{"compound": "ordered Ba0.25Sr0.75O", "space_group": "P63/mmc", "method": "r2SCAN", "remark": "doubtful: two programs disagree under PBEsol", "energy of mixing from BaO and SrO in the P63/mmc structure [meV/atom]": 33.83}
{"compound": "Sr2BaO3", "space_group": "Cmcm", "method": "HSE06", "remark": "doubtful: it includes the strain energy of another functional's geometry", "energy of mixing from BaO and SrO in the P63/mmc structure [meV/atom]": 17.04}